Calculated properties

crystal; symmetry; system; measured; theory; remark; result
BaScAu; P4/nmm, tetragonal; (100) surface, 9.6 Å film; -; r2SCAN meta-GGA; -; surface energy 0.7 J/m2
Ru6NiCu2Al5; P4mm, tetragonal; -; -; PET-OMat-S (machine-learned potential); -; "shear modulus (Hill average) 84.09 GPa; Young's modulus (Hill average) 219.8 GPa; elastic constant C11 248.5 GPa; elastic constant C12 163.3 GPa; elastic constant C13 156.2 GPa; elastic constant C33 257.0 GPa"
CoCu2Al; C2/m, monoclinic; (010) surface, 5.4 Å film; -; DFT (PBEsol); -; "density of states within about 0.2 eV of the Fermi level 0.679 states/eV per atom; largest spin moment on one atom 1.324 μB"
In8P5As2Sb; Amm2, orthorhombic; neutral Sb-on-In antisite (site 2 of 4), 32-atom cell, from the pure elements; -; GAM; doubtful: it includes the strain energy of another functional's geometry; defect formation energy 1.4 eV
AgAl4; I4/mmm, tetragonal; Cd at the Ag position, 1 in 5; -; HSE06 hybrid DFT; doubtful: it includes the strain energy of another functional's geometry; substitution energy 0.5 eV
Sc2RhPd; P4/mmm, tetragonal; (110) surface, 4.5 Å film; -; MACE-MPA-0 (machine-learned potential); -; surface energy 1.2 J/m2
La2O; P4/mmm, tetragonal; -; -; r2SCAN meta-GGA; -; volume 23 Å³/atom
Fe3Al4; I4/mmm, tetragonal; (100) surface, 4.5 Å film; -; LDA+SOC; -; work function 4.4 eV
TiCoAl; I4mm, tetragonal; (100) surface, 5.6 Å film; -; PBEsol+SOC; doubtful: it includes the strain energy of another functional's geometry; surface energy 2.5 J/m2
PbTe2; Pnnm, orthorhombic; (001) surface, 4.7 Å film; -; DFT (PBEsol); -; electron affinity 3.7 eV
Mo2As3; C2/m, monoclinic; -; -; HISS; -; density of states within about 0.4 eV of the Fermi level 0.220 states/eV per atom
kyanite (Al2SiO5); P-1, triclinic; -; band gap 9.4 eV (kyanite, 300 K, normal-incidence specular reflectance); r2SCAN meta-GGA; -; "calculated widest gap near the Fermi level 6.627 eV; calculated gap between filled and empty levels 6.627 eV"
Sr3Al2Sn4; C2/m, monoclinic; Ga at the Al position, 1 in 6; -; r2SCAN meta-GGA; -; density of states within about 0.4 eV of the Fermi level 0.176 states/eV per atom
ZrTeSe4; P2/m, monoclinic; -; -; rev-vdW-DF2; without LO-TO splitting; top optical phonon 232 cm-1
PdZnIn4; P4/mmm, tetragonal; (101) surface, 11.1 Å film; -; HSE06 hybrid DFT; -; calculated band gap 0.0 eV
RbCuCl3; C2/c, monoclinic; neutral interstitial Li atom, 40-atom cell, from the pure elements; -; r2SCAN+D3(BJ); doubtful: the cell, or its vacuum, may be too small for this result; defect formation energy -2.8 eV
PtCuAl4; C2/m; (100) surface, 6.7 Å film; -; r2SCAN+D3(BJ)-ATM; -; surface energy 1.6 J/m2
CrB-type SrGe; -; (001) surface, 14.5 Å film; -; HSE06 hybrid DFT; -; density of states within about 0.2 eV of the Fermi level 0.175 states/eV per atom
Ca3SiO; Imma, orthorhombic; H at the O position, 1 in 6; -; r2SCAN meta-GGA; -; "lattice constant a 6.649 Å; lattice constant b 9.422 Å; lattice constant c 6.682 Å; mean distance from the doped site to its 6 nearest neighbours 2.451 Å; change in volume per atom 0.901 %"
CaMg2PAs; P3m1, trigonal; neutral Ca self-interstitial, 30-atom cell, from the pure elements; -; DFT (PBEsol); -; defect formation energy 1.7 eV
Ti13Co2; P-1, triclinic; neutral Ti-on-Co antisite, 30-atom cell, Ti-rich; -; BEEF-vdW; doubtful: it includes the strain energy of another functional's geometry; defect formation energy 1.2 eV
Mg2MnNi3; P63/mmc, hexagonal; -; -; DFT (PBEsol); without LO-TO splitting; top optical phonon 340 cm-1
Zr3Ti4As4; Immm, orthorhombic; Ge at the As position (8-fold site), 12.5% Ge; -; r2SCAN meta-GGA; -; density of states within about 0.4 eV of the Fermi level 0.646 states/eV per atom
KAgF3; Pnma, orthorhombic; (001) surface, 12.0 Å film; -; HSE06 hybrid DFT; -; calculated band gap 0.0 eV
Fe3Ir8; C2/m, monoclinic; -; -; DFT-LDA; -; "density of states within about 0.4 eV of the Fermi level 1.096 states/eV per atom; spin polarisation near the Fermi level 0.35 %; largest spin moment on one atom 2.170 μB"
SrY3Zn4; P4/mmm, tetragonal; neutral Y vacancy (site 3 of 3), 32-atom cell; -; HSE12s; -; density of states within about 0.4 eV of the Fermi level 0.574 states/eV per atom
Ag2Ga2Se3Po; C2, monoclinic; -; -; HSE06 hybrid DFT; -; "lattice constant a 12.84 Å; lattice constant b 6.075 Å; lattice constant c 6.278 Å"
RuCoPbO6; P312, trigonal; -; -; HSE12s; -; largest spin moment on one atom 1.772 μB
RhNiCu4; P4/mmm, tetragonal; -; -; r2SCAN meta-GGA; -; energy of formation 0.1 eV/atom
GaAl4N2P3; I-4m2, tetragonal; (100) surface, 3.6 Å film; -; HSE06 hybrid DFT; -; calculated band gap 2.1 eV
orthorhombic SrSnO3; Pnma, orthorhombic; Fe at the Sn position, 1 in 8; -; r2SCAN+rVV10; -; "net spin moment of the cell 4 μB; largest spin moment on one atom 3.321 μB"
Sc2InAlN4; P4mm; (110) surface, 11.1 Å film; -; r2SCAN meta-GGA; -; surface energy 1.0 J/m2